## Hf on Si's site near the interface of monoclinic HfO2(001) on amorphous SiO2, 1.6 Å deep in the a-SiO2 layer measured from interface 2, bonded to 4 O
HISS results
remark: one site in one model; one charge is only metastable; includes a wider rearrangement of the stack; not converged with the cell's size; the same calculation in HSE06 missed its lab check
height of the -1/-2 charge-state transition level above the valence band maximum of monoclinic HfO2: 6.58 eV